Simulation summary

## triclinic Br2 Cl4 Ti1 Y1 (P1)
BEEF-vdW results
calculated band gap Eg: 0.30 eV